compound  symmetry  system  theory  remark  surface energy [J/m²]
(0 1 0)-oriented Ga2 N1 Ta4 surface  Pbam, No. 55  thickness t = 14.7 Å  HSEsol+SOC  doubtful: it includes the strain energy of another functional's geometry  3.14
(1 0 0)-oriented Ge1 Ti1 V1 surface  Pnma, No. 62  thickness t = 6.6 Å  PBEsol  doubtful: the cells may be in different spin or electronic states, so their differences needn't come from the stated change  2.86
(0 1 0)-oriented I2 Pd1 Se1 surface  P-1, No. 2  thickness t = 12.7 Å  r²SCAN  doubtful: it includes the strain energy of another functional's geometry  0.40
Mg2YAu2  I4/mmm  (100) surface, 4.0 Å film  r²SCAN  -  1.05